Formula, Space group, Method, vt (polycrystal) [km/s], θD from the mean sound velocity [K]
trigonal Mn2NiPt9, P-3m1, MACE-MPA-0 (machine-learned potential), 2.172, 294.4
triclinic Li6Cl2IBr3, P1, DFT-PBEsol, 1.546, 179.5
orthorhombic Co2Sn3Pb, Fmm2, DFT-PBEsol, 2.283, 287.5
orthorhombic NaTlInNbTe4, I222, DFT-PBEsol, 0.914, 96.59
β-rubidium silanide, -, DFT-r2SCAN, 1.879, 235.8
orthorhombic ordered TiGe0.5Si0.5, Amm2, DFT-PBEsol, 3.110, 404.2
tetragonal In2AlP2As, I-4m2, SG4, 2.680, 307.8
orthorhombic Sr6Mg3Zn2Cu, Cmmm, PET-MAD-S 1.6 (machine-learned potential), 1.962, 203.9
tetragonal CsRbPdH4, P-4n2, DFT-PBEsol, 1.246, 148.1
orthorhombic ordered In0.5Ga0.5P0.5As0.5, Pmm2, DFT-r2SCAN, 2.819, 322.7
monoclinic Sc2MoAl2Ga, C2/m, PET-OMAD-S (machine-learned potential), 3.286, 419.9
triclinic ordered In0.5Al0.25Ga0.25Se, P1, DFT-PBEsol, 1.679, 188.3
monoclinic Cd3HgZn2Se6, Cm, DFT-PBEsol, 1.752, 197.6
orthorhombic CaAg2SiS4, I222, HISS, 1.808, 218.9
monoclinic Zn3Hg3Se2S4, Cm, HISS, 1.995, 232.9
orthorhombic CaO3, Aea2, DFT-PBEsol, 2.961, 433.2